Computed values

## Ca3NiAl3Sn2 [P-62m]
r²SCAN results
reflectivity for light of wavelength 450 nm: 47 %
reflectivity for light of wavelength 550 nm: 55 %
reflectivity for light of wavelength 633 nm: 59 %
reflectivity for light of wavelength 650 nm: 57 %

## LuMn$_{2}$Ge$_{2}$ [I4/mmm, no. 139]
r²SCAN results
reflectivity for light of wavelength 450 nm: 46 %
reflectivity for light of wavelength 550 nm: 45 %
reflectivity for light of wavelength 633 nm: 47 %
reflectivity for light of wavelength 650 nm: 48 %

## CaIrZnGa [C2/m, no. 12]
r²SCAN results
reflectivity for light of wavelength 450 nm: 48 %
reflectivity for light of wavelength 550 nm: 48 %
reflectivity for light of wavelength 633 nm: 53 %
reflectivity for light of wavelength 650 nm: 54 %

## Sr$_{2}$AuIn$_{3}$ [Fmmm, no. 69]
r²SCAN results
reflectivity for light of wavelength 450 nm: 40 %
reflectivity for light of wavelength 550 nm: 56 %
reflectivity for light of wavelength 633 nm: 66 %
reflectivity for light of wavelength 650 nm: 67 %